DFT results

1. *CH3 + *O → *CH2 + *OH on W(110): r2SCAN+rVV10//rev-vdW-DF2 (remark: not checked against measurements) ΔE of reaction with adsorbates at infinite separation 0.89 eV
2. clean Ga-adatom GaN(0001)-(2×2) surface, reaction Al(CH3)3(g) → Al(CH3)2* + CH3* (dissociative adsorption; Al(CH3)2 goes to the Ga rest atom and CH3 to the Ga adatom) at an adatom and the nearest rest atom (bare Ga and bare Ga), 1.05 nm² surface cell: ωB97M-V//r2SCAN+rVV10 (remark: not checked against measurements) reaction energy with the separated reactants as the zero of energy, to the product -2.07 eV